Pt3Pd3GeSi2 (space group Amm2), Cd substituting for Pd (11-fold site), 16.7% Cd by DFT (PBEsol) -> a 3.449 Å, length of lattice vector b 11.50 Å, unit cell dimension c 6.675 Å, doped-site bond distance d<sub>avg</sub>, averaged over the 11 nearest neighbours 2.821 Å, volumetric strain based on volume per atom 1.782 %
CIn (space group No. 194) by DFT (PBEsol) -> a 3.832 Å, unit cell dimension c 4.987 Å, ρ 6.640 g/cm^3, mean nearest-neighbour distance 2.213 Å, shortest interatomic distance d<sub>min</sub> 2.213 Å
NbO<sub>5</sub>V (space group No. 9) by DFT (PBEsol) -> a 12.33 Å, length of lattice vector b 4.775 Å, unit cell dimension c 5.491 Å
Co<sub>2</sub>IrNiSi<sub>4</sub> (space group No. 6), Fe<sub>Co</sub> defect (site 1 of 2), 1 in 8 by DFT (PBEsol) -> a 5.343 Å, length of lattice vector b 3.025 Å, unit cell dimension c 5.991 Å, doped-site bond distance d<sub>avg</sub>, averaged over the 6 nearest neighbours 2.279 Å, volumetric strain based on volume per atom -0.514 %
SSe<sub>2</sub>Sn<sub>4</sub>Te, two-dimensional crystal by DFT-LDA -> a 4.236 Å, mean nearest-neighbour distance 2.696 Å, separation of the outermost nuclei along the surface normal 2.983 Å, mean nearest-neighbor distance d<sub>NN</sub>(S) 2.538 Å, mean nearest-neighbor distance d<sub>NN</sub>(Te) 2.914 Å
β-silicon nitride (space group No. 176) by DFT (PBEsol) -> a 7.648 Å, unit cell dimension c 2.919 Å [experimental value: a = 7.603, c = 2.909 Å (β)]
Cu3Sn (space group P63/mmc) by DFT (PBE) -> a 5.599 Å, unit cell dimension c 4.301 Å, ρ 8.799 g/cm^3, mean nearest-neighbour distance 2.647 Å, shortest interatomic distance d<sub>min</sub> 2.610 Å [experimental value: Cu3Sn (orthorhombic Cu3Ti type, Pmmn): density 8.9 g/cm³]
AuMgPt<sub>4</sub> (space group No. 6) by DFT (PBEsol) -> a 4.804 Å, length of lattice vector b 4.631 Å, unit cell dimension c 4.807 Å, ρ 17.96 g/cm^3, mean nearest-neighbour distance 2.753 Å, avg. distance from Mg to its 12 NNs 2.802 Å
Al<sub>10</sub>CoMo (space group No. 148), Ga<sub>Co</sub> defect, 1 in 4 by DFT-LDA -> a 4.868 Å, unit cell dimension c 25.92 Å, doped-site bond distance d<sub>avg</sub>, averaged over the 12 nearest neighbours 2.794 Å, volumetric strain based on volume per atom 1.727 %
GeO<sub>8</sub>SiSn<sub>2</sub> (space group No. 5) by r2SCAN meta-GGA (remark: doubtful: two programs disagree under PBEsol) -> a 7.124 Å, length of lattice vector b 7.115 Å
MoN<sub>2</sub>Zr (space group No. 174) by DFT (PBE) -> a 5.264 Å, unit cell dimension c 5.874 Å
Ni (nickel) (space group No. 225), Ir<sub>Ni</sub> defect, 1 in 27 by DFT-LDA -> a 3.444 Å, doped-site bond distance d<sub>avg</sub>, averaged over the 12 nearest neighbours 2.456 Å, volumetric strain based on volume per atom 1.735 %